DFT results

compound	symmetry	system	functional	remark	result
Mo₂TeSe₃	P3m1, No. 156	at 600 K	r2SCAN+rVV10	-	cubic forces at classical thermal displacements percent of harmonic 18; four phonon percent of heat carrying phonons scattering 5; tunnelling percent of conductivity 0.00
Mn₃CrO₈	P6₃mc, No. 186	-	r2SCAN+U and HSE06	signs depend on the cell's orientation	piezoelectric strain coefficient (d15) -9.9 pC/N; piezoelectric strain coefficient (d31) 0.2 pC/N; piezoelectric strain coefficient (d33) 0.7 pC/N
MnCrVSe₄	Cm, No. 8	at 300 K	DFT-r2SCAN	metallic, and in good metals electrons carry most of the heat; the lattice part leaves out scattering by electrons, so may be too high	lattice thermal conductivity (a) 3.0 W/(m K); lattice thermal conductivity (b) 3.8 W/(m K); lattice thermal conductivity (c) 2.6 W/(m K)
Sc₅As₄S	Immm, No. 71	-	DFT-r2SCAN	-	nearest neighbours (Sc–As) 2.69 Å; nearest neighbours (Sc–S) 2.71 Å
CaIn2Te4	I422	-	r2SCAN+rVV10	-	mean phonon frequency (Ca) 90 cm-1; mean phonon frequency (In) 117 cm-1; mean phonon frequency (Te) 93 cm-1
MgFe2PdO6	R3	at 300 K	r2SCAN+U	-	frequency below which heat is carried (50%) 80 cm-1; frequency below which heat is carried (90%) 165 cm-1
LiSr₃SbO₆	R-3c, No. 167	-	DFT-r2SCAN	without LO-TO splitting	highest zone-center phonon frequency 672 cm-1
sodium hexafluorogallate (Na₃GaF₆)	P2₁/c, No. 14	holes	HSE06 with spin–orbit coupling	The holes are so heavy that they may hop rather than move in bands, which the calculation assumes	Seebeck coefficient at 300 K (doping 1e+18 per cm³) 842 μV/K; Seebeck coefficient at 300 K (doping 1e+19 per cm³) 644 μV/K; Seebeck coefficient at 300 K (doping 1e+20 per cm³) 446 μV/K; Seebeck coefficient at 300 K (doping 1e+21 per cm³) 247 μV/K